Calculated properties

trigonal TiO$_{2}$ [P3$_{1}$21, No. 152]
functional: GGA-PBE
maximum zone-centre phonon frequency ω$_{max}$ of the modelled cell: 953.6 cm-1